Computed values

compound & symmetry & system & method & remark & result \\
\hline
Ga2 Sr1 Te4 & I422 & electrons in the conduction band & HSE06 with spin–orbit coupling & - & S at carrier concentration 1e+18 cm⁻³ and T = 900 K -387 uV/K; S at carrier concentration 1e+19 cm⁻³ and T = 900 K -249 uV/K; S at carrier concentration 1e+20 cm⁻³ and T = 900 K -93 uV/K \\
TeS2 & C2 & electrons & r2SCAN with spin–orbit coupling & The undoped crystal's own electrons and holes change the coefficient by 10 μV/K or more up to 10¹⁸ per cm³ at 900 K, and the second set's often at heavier doping and lower temperature too. Those values hang on the gap, and on giving electrons and holes the same relaxation time. r2SCAN usually makes a gap too narrow. HSE06 gives these bands a gap of 1.77 eV & S at carrier concentration 1e+18 cm⁻³ and T = 900 K -688 uV/K; S at carrier concentration 1e+19 cm⁻³ and T = 900 K -506 uV/K; S at carrier concentration 1e+20 cm⁻³ and T = 900 K -314 uV/K; S at carrier concentration 1e+21 cm⁻³ and T = 900 K -153 uV/K \\